threefold-coordinated Ge atom with one dangling bond and three O neighbours, near the interface between GeO2 and Ge(001), 3.7 Å into the amorphous GeO2 from interface 2, total charge 0, reaction: Ge-H + NH3 → Ge-NH2 + H2; HSE06 (remark: one path at one site in one model; the bonds that change differ from those named; the products have a lower arrangement; not checked against measurements); product-state energy referenced to the isolated neutral passivated defect and gaseous NH3 0.65 eV